First-principles data

When EtNH2 adsorbed on bare Ge(100), with buckled dimers (p(2×2)) (coverage 0.78 per nm², intact) is calculated with rev-vdW-DF2//r2SCAN+rVV10 (remark: the same calculation in r2SCAN+rVV10 missed its lab check), the adsorption energy E_ads (negative = exothermic) is -1.30 eV.